* sodalite-type Be3ClLi4O12P3: r²SCAN Kurtz–Perry effective second-harmonic generation coefficient d_KP 0.39 pm/V, maximum SHG coefficient d for parallel pump and harmonic polarizations 0.53 pm/V, refraction index 1.553, Miller coefficient 0.138 pm/V
* tetragonal Ba2S2Te2Zr in I4/mmm, 300 K: r2SCAN+rVV10 lattice thermal conductivity 3.0 W m⁻¹ K⁻¹, isotopically pure lattice thermal conductivity 3.0 W m⁻¹ K⁻¹, polycrystalline lattice thermal conductivity (100 nm grain size) 2.4 W m⁻¹ K⁻¹, thermal diffusivity α (lattice only) 2.4 mm²/s, constant-volume volumetric heat capacity ρc_v 1.26 MJ/(m³ K), heat-capacity-weighted anharmonic linewidth (% of frequency) 2.9
* TiVO4 in Cm: r2SCAN+U (remark: without LO-TO splitting) highest-frequency Γ mode without LO–TO splitting 698 cm⁻¹
* trigonal Ba3O9Ru2Zn in P-3m1: r²SCAN rms displacement of Ba along c at 298 K 0.073 Å, 298 K rms displacement ⟨u_⊥c²⟩^(1/2) of barium atoms 0.073 Å, rms displacement of Zn along c at 298 K 0.077 Å, 298 K rms displacement ⟨u_⊥c²⟩^(1/2) of zinc atoms 0.079 Å, rms displacement of Ru along c at 298 K 0.052 Å, 298 K rms displacement ⟨u_⊥c²⟩^(1/2) of ruthenium atoms 0.054 Å
* InGeSbO6 in P42nm, at 300 K: r²SCAN median free path of the heat carriers 62 nm, median v_g (heat carriers) 3.7 km s⁻¹, κ-weighted median phonon relaxation time 15 ps
* La3O4Br in Cmcm, at 300 K: r²SCAN intragrain lattice thermal conductivity along a for a grain size of 100 nm 3.9 W m⁻¹ K⁻¹, lattice contribution to the thermal conductivity along b within one grain of size 100 nm 1.5 W m⁻¹ K⁻¹, intragranular κ_lat along the c axis (grain size 100 nm) 3.0 W m⁻¹ K⁻¹
* hexagonal Er3GaNiS7 in P63, 300 K: r²SCAN lattice thermal conductivity 1.7 W m⁻¹ K⁻¹, isotopically pure lattice thermal conductivity 1.7 W m⁻¹ K⁻¹, polycrystalline lattice thermal conductivity (100 nm grain size) 1.2 W m⁻¹ K⁻¹, thermal diffusivity α (lattice only) 0.88 mm²/s, constant-volume volumetric heat capacity ρc_v 1.91 MJ/(m³ K), heat-capacity-weighted anharmonic linewidth (% of frequency) 2.2
* Ba4Te3Se in Cmmm, at 600 K: r2SCAN+rVV10 third-order anharmonic force in classically sampled thermal configurations as a percent of the harmonic force 28, percent of heat-carrying phonon scattering due to four-phonon processes 22, Wigner coherence term as a percentage of total κ_L 9
* hexagonal Ru3W in P-6m2, 600 K: r²SCAN median v_g (heat carriers, lowest-κ direction) 1.7 km s⁻¹, median lifetime of the phonons responsible for heat conduction along the hardest heat-flow direction 5.7 ps
* Sr2FeNbO6 in P21/c: HSE electronic contribution to the dielectric constant 4.76, refraction index 2.18, Δn 0.009, below-bandgap Fresnel reflectance 0.138, clamped-ion polarisability 16.6 Å³ per formula unit
* orthorhombic Ca4F5N in Immm, holes: r2SCAN with spin–orbit coupling S at carrier concentration 1e+18 cm⁻³ and T = 600 K 806 μV K⁻¹, S at carrier concentration 1e+19 cm⁻³ and T = 600 K 608 μV K⁻¹, S at carrier concentration 1e+20 cm⁻³ and T = 600 K 410 μV K⁻¹, S at carrier concentration 1e+21 cm⁻³ and T = 600 K 214 μV K⁻¹
* orthorhombic dicopper tin trisulfide (Cu2SnS3) in Cmc21, electrons in the conduction band: r2SCAN with spin–orbit coupling (remark: The undoped crystal's own electrons and holes change the coefficient by 10 μV/K or more up to 10¹⁸ per cm³ at 300 K, up to 10¹⁹ at 600 K and up to 10²⁰ at 900 K, and the second set's often at heavier doping and lower temperature too. Those values hang on the gap, and on giving electrons and holes the same relaxation time. r2SCAN usually makes a gap too narrow. HSE06 gives these bands a gap of 0.70 eV) maximum power factor divided by relaxation time at room temperature 4.0 ×10¹⁰ W/(m K² s), maximum power factor divided by relaxation time at 600 K 14 ×10¹⁰ W/(m K² s), maximum power factor divided by relaxation time at 900 K 22 ×10¹⁰ W/(m K² s)